Computed values

| crystal | case | functional | remark | distance from the attacked P to the double bond's O [Å] | internuclear distance r between the attacked phosphorus and the nitrogen of the attacking molecule [angstrom] | separation between the incoming molecule's N and the transferred H [angstrom] | distance from the double bond's O to the transferred H [Å] |
|---|---|---|---|---|---|---|---|
| phosphosilicate glass (PSG) with P:Si = 1:8 (Si$_{32}$P$_4$O$_{74}$ model) | reaction P=O + NH3 → P(NH2)-OH of one molecule with one P=O bond, at one 1.45 Å bond picked as typical, with the attacked P bonded to 4 O, and the double bond's O to 1 P, in the product | r2SCAN+rVV10 | the glass is a bond-switching model; other bonds change too | 1.60 | 1.83 | 3.32 | 0.97 |
| Si$_{28}$B$_6$P$_4$O$_{75}$ glass (a borophosphosilicate with Si, B and P in the atomic proportions 14:3:2) | reaction P=O + NH3 → P(NH2)-OH of one molecule with one P=O bond, at one 1.45 Å bond picked as typical, with the attacked P bonded to O at 1.45, O at 1.56, O at 1.57 and O at 1.58 Å, and the double bond's O to 1 P, with the molecule beside it, before it reacts | r2SCAN+rVV10 | the glass is a bond-switching model | 1.45 | 3.48 | 1.02 | 2.68 |